Computed values

Crystal  Symmetry  Functional  Remark  Result
I4/mcm Hf2Si(001) on Fm-3m NaI(100)  -  r²SCAN+rVV10 with HSE06 band edges  this method failed a lab check: a barrier's change between two metals on one substrate  n-type Schottky barrier height 0.490 eV; p-type Schottky barrier height 3.98 eV
Zr6Hg2O  Fm-3m  r2SCAN  -  bulk modulus K 124 GPa
trigonal MgO2H2(0001)/trigonal SrMg2Sb2(0001) heterostructure, lattice match 2  -  r²SCAN+rVV10 with HSE06 band edges  -  hole barrier from MgO2H2 into SrMg2Sb2 -4.56 eV; electron barrier from SrMg2Sb2 into MgO2H2 0.689 eV
CdTe/Cd0.875Mg0.125Se0.375Te0.625, pseudomorphic on CdTe(001)  -  HSE06 with spin–orbit coupling  -  electron barrier from CdTe into Cd0.875Mg0.125Se0.375Te0.625 -0.207 eV; hole barrier from CdTe into Cd0.875Mg0.125Se0.375Te0.625 0.174 eV; calculated Eg(CdTe) 1.27 eV; calculated Eg(Cd0.875Mg0.125Se0.375Te0.625) 1.23 eV
cubic NaCl(100)/tetragonal CuInSe2(101) heterostructure, lattice match 3  -  r²SCAN+rVV10 with HSE06 band edges  -  hole barrier from NaCl into CuInSe2 -2.51 eV; electron barrier from CuInSe2 into NaCl 3.44 eV
LaxBi1−xScO3 (x = 0.5)/SrZrO3, pseudomorphic on La0.5Bi0.5ScO3(001)  -  a dielectric-dependent hybrid with spin–orbit coupling  -  hole barrier from La0.5Bi0.5ScO3 into SrZrO3 1.19 eV; calculated Eg(La0.5Bi0.5ScO3) 3.84 eV; calculated Eg(SrZrO3) 5.88 eV
trigonal CaO2H2(0001)/tetragonal AcOCl(001) heterostructure  -  r²SCAN+rVV10 with HSE06 band edges  -  hole barrier from CaO2H2 into AcOCl 1.48 eV; electron barrier from AcOCl into CaO2H2 1.94 eV
tetragonal Mo3B2(110)/rock-salt MgO(100) stack, lattice match 2  -  r²SCAN+rVV10  this method failed a lab check: work of separation  ideal work of separation 1.28 J m⁻²